{"formula": "amorphous InGaZnO4 (cooled at 3 K/ps)", "case": "O atom (bonded to 2 In and 1 Ga; to 2 In, 1 Ga and 1 Zn without the defect; 2.75 Å from the defect) at interstitial H (charge -1; as H on metal; nearest metals Zn at 1.6 Å, Zn at 1.8 Å, Ga at 2.8 Å, Ga at 3.0 Å and In at 3.1 Å)", "xc": "HSE06 on r2SCAN geometries", "remark": "such values missed their lab check; a learned potential made the glass; usually not the lowest form at this charge", "nuclear quadrupole coupling constant C_Q of ¹⁷O [MHz]": 4.72}